Calculated properties

Co2La4Sn5 [C2/m] by DFT-r2SCAN -> field gradient Vzz (Co) -2.81 ×10²¹ V/m², field gradient's asymmetry (Co) 0.07, quadrupole coupling size (Co) 28.5 MHz, highest NQR line (Co) 6.11 MHz
SrMgPdGa2 [Imm2] by DFT-r2SCAN -> field gradient Vzz (Sr) 4.31 ×10²¹ V/m², field gradient's asymmetry (Sr) 0.51, quadrupole coupling size (Sr) 31.8 MHz, highest NQR line (Sr) 5.19 MHz, field gradient Vzz (Mg) -0.46 ×10²¹ V/m², field gradient's asymmetry (Mg) 0.83
Na2PbUS4 [P2/m] by DFT-r2SCAN -> field gradient Vzz (Pb) 2.08 ×10²¹ V/m², field gradient's asymmetry (Pb) 0.17
CaPd12Y3 [P4/mmm] by DFT-r2SCAN -> field gradient Vzz (Ca) 0.11 ×10²¹ V/m², field gradient's asymmetry (Ca) 0.00, quadrupole coupling size (Ca) 0.112 MHz, highest NQR line (Ca) 0.024 MHz
AlGa4Sr2Zn3 [P-4m2] by DFT-r2SCAN -> field gradient Vzz (Sr) 2.48 ×10²¹ V/m², field gradient's asymmetry (Sr) 0.20, quadrupole coupling size (Sr) 18.3 MHz, highest NQR line (Sr) 3.04 MHz, field gradient Vzz (Al) -1.46 ×10²¹ V/m², field gradient's asymmetry (Al) 0.00
C18H14AuCl2PS [P-1] by r²SCAN+rVV10 -> field gradient Vzz (P) 3.59 ×10²¹ V/m², field gradient's asymmetry (P) 0.29, field gradient Vzz (S) -21.7 ×10²¹ V/m², field gradient's asymmetry (S) 0.57, quadrupole coupling size (S) 36.3 MHz, highest NQR line (S) 19.1 MHz
BaLaZnRuO6 [I-4] by DFT-r2SCAN -> field gradient Vzz (Ru) -0.55 ×10²¹ V/m², field gradient's asymmetry (Ru) 0.13, quadrupole coupling size (Ru) 6.09 MHz, highest NQR line (Ru) 1.82 MHz
Au4Ba3La [Pm] by DFT-r2SCAN -> field gradient Vzz (La) 7.35 ×10²¹ V/m², field gradient's asymmetry (La) 0.24, quadrupole coupling size (La) 36.6 MHz, highest NQR line (La) 7.80 MHz
LuNiO3 [Imma] by r²SCAN+U -> field gradient Vzz (Lu) -19.5 ×10²¹ V/m², field gradient's asymmetry (Lu) 0.66, quadrupole coupling size (Lu) 1641 MHz, highest NQR line (Lu) 336 MHz, field gradient Vzz (Ni) 1.68 ×10²¹ V/m², field gradient's asymmetry (Ni) 0.32
AcLa3O14Zr4 [R-3m] by DFT-r2SCAN -> field gradient Vzz (La) -18.1 ×10²¹ V/m², field gradient's asymmetry (La) 0.02, quadrupole coupling size (La) 90.3 MHz, highest NQR line (La) 19.3 MHz, field gradient Vzz (Ac) -22.6 ×10²¹ V/m², field gradient's asymmetry (Ac) 0.00
Br6Cs5Ga [C2/m] by r²SCAN+rVV10 -> field gradient Vzz (Ga) 0.23 ×10²¹ V/m², field gradient's asymmetry (Ga) 0.17, quadrupole coupling size (Ga) 0.947 MHz, highest NQR line (Ga) 0.476 MHz
LaO6Se2Tl [C2/c] by DFT-r2SCAN -> field gradient Vzz (Se) -34.9 ×10²¹ V/m², field gradient's asymmetry (Se) 0.20
ClO8Pb2Se2V [P21] by DFT-r2SCAN -> field gradient Vzz (V) -6.01 ×10²¹ V/m², field gradient's asymmetry (V) 0.68, quadrupole coupling size (V) 7.55 MHz, highest NQR line (V) 1.54 MHz, field gradient Vzz (Cl) -1.76 ×10²¹ V/m², field gradient's asymmetry (Cl) 0.20
ClI2Sb [Imm2] by r²SCAN+rVV10 -> field gradient Vzz (Sb) 0.84 ×10²¹ V/m², field gradient's asymmetry (Sb) 0.87, quadrupole coupling size (Sb) 11.0 MHz, highest NQR line (Sb) 2.98 MHz, field gradient Vzz (I) -42.3 ×10²¹ V/m², field gradient's asymmetry (I) 0.00
KNiVO4·H2O [Pmn21] by r²SCAN+U -> field gradient Vzz (K) -1.48 ×10²¹ V/m², field gradient's asymmetry (K) 0.36, quadrupole coupling size (K) 2.16 MHz, highest NQR line (K) 1.10 MHz, field gradient Vzz (Ni) -1.39 ×10²¹ V/m², field gradient's asymmetry (Ni) 0.36
V3ICl7 [P3m1] by r²SCAN+U+rVV10 -> field gradient Vzz (V) -5.72 ×10²¹ V/m², field gradient's asymmetry (V) 0.03, quadrupole coupling size (V) 7.19 MHz, highest NQR line (V) 1.54 MHz, field gradient Vzz (I) 6.59 ×10²¹ V/m², field gradient's asymmetry (I) 0.34
Li5MnN4 [Pmmn] by DFT-r2SCAN -> field gradient Vzz (Mn) 1.73 ×10²¹ V/m², field gradient's asymmetry (Mn) 0.60, quadrupole coupling size (Mn) 13.8 MHz, highest NQR line (Mn) 3.90 MHz
AgCu8Mg3 [P3m1] by DFT-r2SCAN -> field gradient Vzz (Ag) -1.41 ×10²¹ V/m², field gradient's asymmetry (Ag) 0.00
Al3Cu2Hf3Rh [P-62m] by DFT-r2SCAN -> field gradient Vzz (Hf) -14.9 ×10²¹ V/m², field gradient's asymmetry (Hf) 0.01, quadrupole coupling size (Hf) 1212 MHz, highest NQR line (Hf) 260 MHz, field gradient Vzz (Rh) -5.49 ×10²¹ V/m², field gradient's asymmetry (Rh) 0.00
GeLaTe3 [P21/c] by r²SCAN+rVV10 -> field gradient Vzz (La) -5.58 ×10²¹ V/m², field gradient's asymmetry (La) 0.82, quadrupole coupling size (La) 27.8 MHz, highest NQR line (La) 5.53 MHz, field gradient Vzz (Ge) -4.92 ×10²¹ V/m², field gradient's asymmetry (Ge) 0.47
LiY(CN2)2 [Pbcn] by DFT-r2SCAN -> field gradient Vzz (C) -4.21 ×10²¹ V/m², field gradient's asymmetry (C) 0.04
AgFe2Pd3 [P4/mmm] by DFT-r2SCAN -> field gradient Vzz (Fe) 3.02 ×10²¹ V/m², field gradient's asymmetry (Fe) 0.00, field gradient Vzz (Ag) -0.71 ×10²¹ V/m², field gradient's asymmetry (Ag) 0.00
SrLaZnRuO6 [Pc] by DFT-r2SCAN -> field gradient Vzz (Sr) -4.24 ×10²¹ V/m², field gradient's asymmetry (Sr) 0.62, quadrupole coupling size (Sr) 31.3 MHz, highest NQR line (Sr) 5.05 MHz, field gradient Vzz (La) -9.94 ×10²¹ V/m², field gradient's asymmetry (La) 0.52
FeSiTi [Pnma] by DFT-r2SCAN -> field gradient Vzz (Ti) 0.69 ×10²¹ V/m², field gradient's asymmetry (Ti) 0.93, quadrupole coupling size (Ti) 4.13 MHz, highest NQR line (Ti) 0.802 MHz, field gradient Vzz (Fe) 2.18 ×10²¹ V/m², field gradient's asymmetry (Fe) 0.53